{"formula": "Ca2NiCoO6", "sg": "I4/m", "xc": "r²SCAN+U", "ρλ product along the least favorable axis [×10⁻¹⁶ Ω m²]": 50.2, "spin polarization of the current [%]": 100}
{"formula": "Sr2IrB10", "sg": "Pbam", "xc": "DFT-r2SCAN", "ρλ product along the least favorable axis [×10⁻¹⁶ Ω m²]": 44.5}
{"formula": "LaCoGeSi2", "sg": "I4mm", "xc": "DFT-r2SCAN", "ρλ product along the least favorable axis [×10⁻¹⁶ Ω m²]": 21.0}
{"formula": "Ca3YIn12", "sg": "P4/mmm", "xc": "DFT-r2SCAN", "ρλ product along the least favorable axis [×10⁻¹⁶ Ω m²]": 14.2}
{"formula": "Ca4Au2Ge", "sg": "R-3m", "xc": "DFT-r2SCAN", "ρλ product along the least favorable axis [×10⁻¹⁶ Ω m²]": 32.0}
{"formula": "Sm3Rh2", "sg": "R-3", "xc": "DFT-r2SCAN", "ρλ product along the least favorable axis [×10⁻¹⁶ Ω m²]": 35.8}
{"formula": "Au5In2Al", "sg": "Cm", "xc": "DFT-r2SCAN", "ρλ product along the least favorable axis [×10⁻¹⁶ Ω m²]": 16.2}
{"formula": "PdAu2Ga4", "sg": "C2/m", "xc": "DFT-r2SCAN", "ρλ product along the least favorable axis [×10⁻¹⁶ Ω m²]": 19.9}
{"formula": "CaNb4O8", "sg": "Cm", "xc": "DFT-r2SCAN", "ρλ product along the least favorable axis [×10⁻¹⁶ Ω m²]": 85.4}
{"formula": "Ti2Mn3Si", "sg": "P6_3/mmc", "xc": "DFT-r2SCAN", "ρλ product along the least favorable axis [×10⁻¹⁶ Ω m²]": 21.6, "spin polarization of the current [%]": 34}
{"formula": "PdIrVS4", "sg": "Imma", "xc": "DFT-r2SCAN", "ρλ product along the least favorable axis [×10⁻¹⁶ Ω m²]": 46.1, "spin polarization of the current [%]": 7}
{"formula": "BaSr3Ir", "sg": "Cmcm", "xc": "r²SCAN+rVV10", "ρλ product along the least favorable axis [×10⁻¹⁶ Ω m²]": 44.8}
{"formula": "Co2Ni5Pt2", "sg": "C2/m", "xc": "DFT-r2SCAN", "ρλ product along the least favorable axis [×10⁻¹⁶ Ω m²]": 9.95, "spin polarization of the current [%]": 52}
{"formula": "La2Pd3Sn2", "sg": "C2/m", "xc": "DFT-r2SCAN", "ρλ product along the least favorable axis [×10⁻¹⁶ Ω m²]": 48.1}
{"formula": "ZrRhPt6", "sg": "P4/mmm", "xc": "DFT-r2SCAN", "ρλ product along the least favorable axis [×10⁻¹⁶ Ω m²]": 11.2, "spin polarization of the current [%]": 15}
{"formula": "La2MgGaS5", "sg": "Cmc21", "xc": "DFT-r2SCAN", "ρλ product along the least favorable axis [×10⁻¹⁶ Ω m²]": 647}
{"formula": "LaAg2", "sg": "Cmcm", "xc": "DFT-r2SCAN", "ρλ product along the least favorable axis [×10⁻¹⁶ Ω m²]": 18.5}
{"formula": "CuGaSn", "sg": "R-3m", "xc": "DFT-r2SCAN", "ρλ product along the least favorable axis [×10⁻¹⁶ Ω m²]": 10.1}
{"formula": "CaSc2Au2", "sg": "P4/mbm", "xc": "DFT-r2SCAN", "ρλ product along the least favorable axis [×10⁻¹⁶ Ω m²]": 26.9}
{"formula": "Pu2NiSb4", "sg": "P-4m2", "xc": "r²SCAN+rVV10", "ρλ product along the least favorable axis [×10⁻¹⁶ Ω m²]": 145}
{"formula": "Sc2Co5GaSi2", "sg": "P4/mbm", "xc": "DFT-r2SCAN", "ρλ product along the least favorable axis [×10⁻¹⁶ Ω m²]": 75.8}
{"formula": "Ag2SbSeS2", "sg": "Cmc2_1", "xc": "r²SCAN+rVV10", "ρλ product along the least favorable axis [×10⁻¹⁶ Ω m²]": 469}
{"formula": "Y3PdPt2In3", "sg": "P-62m", "xc": "DFT-r2SCAN", "ρλ product along the least favorable axis [×10⁻¹⁶ Ω m²]": 23.7}
{"formula": "Sc2IrGa", "sg": "P4/mmm", "xc": "DFT-r2SCAN", "ρλ product along the least favorable axis [×10⁻¹⁶ Ω m²]": 29.5}
{"formula": "La2CoRuGe2", "sg": "P-4m2", "xc": "DFT-r2SCAN", "ρλ product along the least favorable axis [×10⁻¹⁶ Ω m²]": 34.2}
{"formula": "Sc6Ir5Al", "sg": "Immm", "xc": "DFT-r2SCAN", "ρλ product along the least favorable axis [×10⁻¹⁶ Ω m²]": 111}
{"formula": "Ba2CaPt2", "sg": "P4/mbm", "xc": "DFT-r2SCAN", "ρλ product along the least favorable axis [×10⁻¹⁶ Ω m²]": 119}
{"formula": "YIr2PdB", "sg": "P4/mmm", "xc": "DFT-r2SCAN", "ρλ product along the least favorable axis [×10⁻¹⁶ Ω m²]": 53.6}
{"formula": "Zr2WAl3", "sg": "R-3m", "xc": "DFT-r2SCAN", "ρλ product along the least favorable axis [×10⁻¹⁶ Ω m²]": 21.3}
{"formula": "Ca4CuAg3", "sg": "Pmm2", "xc": "DFT-r2SCAN", "ρλ product along the least favorable axis [×10⁻¹⁶ Ω m²]": 19.4}
{"formula": "Sr3AuAl3Si2", "sg": "P-62m", "xc": "DFT-r2SCAN", "ρλ product along the least favorable axis [×10⁻¹⁶ Ω m²]": 66.7}
{"formula": "BaRu2C2", "sg": "Fddd", "xc": "DFT-r2SCAN", "ρλ product along the least favorable axis [×10⁻¹⁶ Ω m²]": 64.3}